- Ba$_2$GeO$_4$ (space group Fddd, orthorhombic): SCAN+rVV10 CBM effective mass 0.40 mₑ
- MgZnPb2As4 (space group I-4), +2.4% uniaxial strain along [100]: DFT-HSE06 strain energy E$_s$ 2.425 meV atom⁻¹, tension-positive uniaxial stress 1.013 GPa
- ScRhTe (scandium rhodium telluride) (space group F-43m, cubic), +0.75% equibiaxial strain in (001): DFT-r2SCAN (remark: without LO-TO splitting) highest optical phonon frequency at Γ 226 cm-1
- SiGe (space group P3m1, trigonal), at p = 3 GPa: DFT-r2SCAN softest optical mode frequency at q = 0 (negative if unstable) 61.19 cm-1